Simulation summary

Task: estimate the DFT-r2SCAN result for ZnCsAsSe4 in #82.
Answer: E_f -0.58 eV atom⁻¹

Task: estimate the r2SCAN+U result for Cs2NiFeO4 in I-4.
Answer: E_f -1.47 eV atom⁻¹

Task: estimate the r2SCAN+rVV10 result for Ba2SbCl in #62.
Answer: E_f -1.98 eV atom⁻¹

Q: What does r2SCAN+rVV10 give for KCoTaCl7 in P42/mmc?
A: The E_f is -1.55 eV atom⁻¹.

Q: What does r2SCAN+U give for natisite-type TiLi2SiO5?
A: The E_f is -2.98 eV atom⁻¹.

Q: What does DFT-PBE give for AuNa3P2 in #15 (ISPIN = 1)?
A: The E_f is -0.36 eV atom⁻¹.

Task: estimate the r2SCAN+U+rVV10 result for MnCuRb2Cl6 in #63.
Answer: E_f -1.65 eV atom⁻¹

Q: What does DFT-r2SCAN give for Li3CN5 in #8?
A: The E_f is -0.47 eV atom⁻¹.

Task: estimate the DFT-r2SCAN result for RbTaF6 in P63/mmc.
Answer: E_f -3.51 eV atom⁻¹

Q: What does r2SCAN+U give for Fe2SrO4 in #8?
A: The E_f is -2.03 eV atom⁻¹.

Q: What does DFT-PBE give for AgI2 in #187?
A: The E_f is -0.13 eV atom⁻¹.

Task: estimate the r2SCAN+U result for Cd2VO3(PO4) in Cm.
Answer: E_f -2.16 eV atom⁻¹

Task: estimate the DFT-r2SCAN result for Sn2Co6Mn3As in #63.
Answer: E_f -0.10 eV atom⁻¹

Task: estimate the DFT-r2SCAN result for VCoCs2F6 in #51.
Answer: E_f -2.81 eV atom⁻¹

Q: What does r2SCAN+U give for Fe2YNaO6 in #4?
A: The E_f is -2.11 eV atom⁻¹.

Task: estimate the r2SCAN+U result for FeCsO2 in #29.
Answer: E_f -1.78 eV atom⁻¹

Q: What does DFT-r2SCAN give for CuSbF7 in #74?
A: The E_f is -2.26 eV atom⁻¹.

Q: What does DFT-PBE give for Cr2CsF6 in #227?
A: The E_f is -2.63 eV atom⁻¹.

Task: estimate the r2SCAN+U+rVV10 result for Zn3MnO4 in Pmc21.
Answer: E_f -1.75 eV atom⁻¹

Q: What does r2SCAN+rVV10 give for ZrPbF6 in #51?
A: The E_f is -3.49 eV atom⁻¹.

Task: estimate the DFT-r2SCAN result for In2ZnLiP3 in #119.
Answer: E_f -0.46 eV atom⁻¹

Task: estimate the r2SCAN+rVV10 result for H3O5LiS in #146.
Answer: E_f -1.48 eV atom⁻¹

Task: estimate the DFT-r2SCAN result for La4C in #156.
Answer: E_f -0.10 eV atom⁻¹

Task: estimate the HSE06+D3 result for Bi4ZnMg5 in #156.
Answer: E_f -0.25 eV atom⁻¹

Q: What does DFT-PBE give for PdNiMn in #44?
A: The E_f is -0.10 eV atom⁻¹.

Task: estimate the DFT-HSE06 result for NiK2F5 in #123.
Answer: E_f -2.54 eV atom⁻¹

Task: estimate the DFT-r2SCAN result for CuKF4 in #63.
Answer: E_f -2.20 eV atom⁻¹

Q: What does DFT-r2SCAN give for CuBaBSe3 in #14?
A: The E_f is -0.89 eV atom⁻¹.

Q: What does r2SCAN+U give for NiHgF5 in #71?
A: The E_f is -1.72 eV atom⁻¹.

Q: What does r2SCAN+rVV10 give for Gd2CF2 in #164?
A: The E_f is -2.63 eV atom⁻¹.

Q: What does r2SCAN+rVV10 give for SbIBr2Cl8 in P-1?
A: The E_f is -0.52 eV atom⁻¹.

Q: What does r2SCAN+U give for V4LiO8 in #119?
A: The E_f is -2.41 eV atom⁻¹.